First-principles data

I4/mmm Ba2SnO4(001) on Pm-3m RbMnF3(100) / r2SCAN+rVV10 / W_sep: 1.87 J m-2 / shortest distance across the interface: 1.98 Å / dipole-induced potential shift at the interface: -1.45 eV
Fm-3m Co2MnSi(110) on P63/mmc PtSn(10-10) / r2SCAN+rVV10 / W_sep: 2.58 J m-2 / shortest distance across the interface: 2.38 Å / contact potential difference: 0.202 eV
ScCl3 homobilayer / r2SCAN+rVV10 / work of separation W_sep: 0.165 J m-2 / shear stiffness per unit area: 9.83 GPa/nm / vertical gap between the layers' outermost atomic centres: 3.05 Å
Amm2 BaTiO3(010) on Pnnm FeAs2(101) / r2SCAN+rVV10 / W_sep: 0.973 J m-2 / shortest distance across the interface: 1.91 Å / dipole-induced potential shift at the interface: -1.30 eV
chalcopyrite CuBS2(103) on top of orthorhombic FeP2(001) / r2SCAN+rVV10 / W_sep: 1.42 J m-2 / shortest distance across the interface: 2.19 Å / dipole-induced potential shift at the interface: -0.159 eV
R-3m RbErO2(0001) on P-3m1 PtS2(0001) / r2SCAN+rVV10 / W_sep: 0.417 J m-2 / shortest distance across the interface: 3.56 Å / dipole-induced potential shift at the interface: -3.52 eV
face-centered cubic Al(100) on top of hexagonal Tm(10-11), fit 3 / r2SCAN+rVV10 / W_sep: 2.64 J m-2 / shortest distance across the interface: 2.82 Å / contact potential difference: 0.971 eV
Fm-3m KF(100) on Pm-3m K3OI(100) / r2SCAN+rVV10 / W_sep: 0.538 J m-2 / shortest distance across the interface: 2.65 Å / dipole-induced potential shift at the interface: -0.614 eV
orthorhombic CsS(011) on top of tetragonal CdAs2(100) / r2SCAN+rVV10 / W_sep: 0.540 J m-2 / shortest distance across the interface: 2.50 Å / dipole-induced potential shift at the interface: -2.11 eV
I41/amd Sn(101) on Pm-3m NdB6(111) / r2SCAN+rVV10 / W_sep: 0.972 J m-2 / shortest distance across the interface: 2.42 Å / contact potential difference: -0.0126 eV
Fd-3m La2Sn2O7(100) on Pm-3m SrTiO3(100) / r2SCAN+rVV10 / W_sep: 1.90 J m-2 / shortest distance across the interface: 1.89 Å / dipole-induced potential shift at the interface: -1.10 eV
cubic HfN(100) on top of trigonal TiSe2(0001) / r2SCAN+rVV10 / W_sep: 2.15 J m-2 / shortest distance across the interface: 2.70 Å / contact potential difference: -3.16 eV
Cc Cu2SnS3(010) on P63/mmc BN(0001) / r2SCAN+rVV10 / W_sep: 0.273 J m-2 / shortest distance across the interface: 3.34 Å / dipole-induced potential shift at the interface: 0.194 eV
P21/c MoO2(010) on Pn-3m SiC2N4(111) / r2SCAN+rVV10 (remark: this method failed a lab check: work of separation) / W_sep: 1.02 J m-2
monoclinic MoTe2(001) on top of antifluorite Ir2P(110) / r2SCAN+rVV10 / W_sep: 1.11 J m-2 / shortest distance across the interface: 2.59 Å / contact potential difference: -0.525 eV
tetragonal Ta5Si3(211) on top of rhombohedral RbSmS2(10-14) / r2SCAN+rVV10 (remark: this method failed a lab check: work of separation) / W_sep: 1.22 J m-2
tetragonal GeO2(100) on top of L-Mg2NF(001) / r2SCAN+rVV10 / W_sep: 1.12 J m-2 / shortest distance across the interface: 1.88 Å / dipole-induced potential shift at the interface: 2.56 eV
body-centered cubic Na(110) on top of tetragonal Hf2Ge(211), fit 4 / r2SCAN+rVV10 / W_sep: 1.13 J m-2 / shortest distance across the interface: 2.88 Å / contact potential difference: -1.35 eV
rhombohedral Ni3S2(10-11) on top of rhombohedral MoS2(0001) / r2SCAN+rVV10 (remark: this method failed a lab check: work of separation) / W_sep: 0.453 J m-2
P4/mmm Sr2Nb5O9(001) on R3m GeTe(11-20) / r2SCAN+rVV10 (remark: this method failed a lab check: work of separation) / W_sep: 0.918 J m-2
hexagonal Hf5Ge3(10-11) on top of cubic CoSi2(110), fit 3 / r2SCAN+rVV10 / W_sep: 3.36 J m-2 / shortest distance across the interface: 2.39 Å / contact potential difference: -1.34 eV
tetragonal HgI2(001) on top of hexagonal MoSe2(0001) / r2SCAN+rVV10 / W_sep: 0.215 J m-2 / shortest distance across the interface: 3.63 Å / dipole-induced potential shift at the interface: -0.0164 eV
body-centered cubic V(110) on top of Td-TaIrTe4(001) / r2SCAN+rVV10 / W_sep: 1.80 J m-2 / shortest distance across the interface: 2.59 Å / contact potential difference: 0.313 eV
cubic MgSe(100) on top of hexagonal Si3N4(10-10) / r2SCAN+rVV10 / W_sep: 1.62 J m-2 / shortest distance across the interface: 2.00 Å / dipole-induced potential shift at the interface: -1.22 eV
I41/a BaMoO4(001) on Pnma LaYO3(100) / r2SCAN+rVV10 / W_sep: 0.964 J m-2 / shortest distance across the interface: 2.39 Å / dipole-induced potential shift at the interface: 0.0150 eV
Cu3Au-type VIr3(100) on top of cubic LaS(100) / r2SCAN+rVV10 / W_sep: 2.64 J m-2 / shortest distance across the interface: 2.64 Å / contact potential difference: 3.14 eV
Fm-3m Ir(111) on R-3m SrZrN2(10-14) / r2SCAN+rVV10 (remark: this method failed a lab check: work of separation) / W_sep: 1.88 J m-2
cubic GaAs(100) on top of cubic CaS(100) / r2SCAN+rVV10 / W_sep: 0.776 J m-2 / shortest distance across the interface: 2.51 Å / dipole-induced potential shift at the interface: 1.41 eV
trigonal SiTe2(0001) on top of tetragonal NbPd3(112) / r2SCAN+rVV10 / W_sep: 1.93 J m-2 / shortest distance across the interface: 2.58 Å / contact potential difference: -0.117 eV
body-centered cubic Li(110) on top of tetragonal V3B2(110), fit 4 / r2SCAN+rVV10 / W_sep: 2.68 J m-2 / shortest distance across the interface: 2.21 Å / contact potential difference: -2.09 eV
3C-Ag(100) on top of orthorhombic PtSi(011), fit 3 / r2SCAN+rVV10 / W_sep: 2.16 J m-2 / shortest distance across the interface: 2.43 Å / contact potential difference: -0.784 eV
hexagonal Ru7B3(0001) on top of trigonal SrZn2As2(0001) / r2SCAN+rVV10 (remark: this method failed a lab check: work of separation) / W_sep: 2.79 J m-2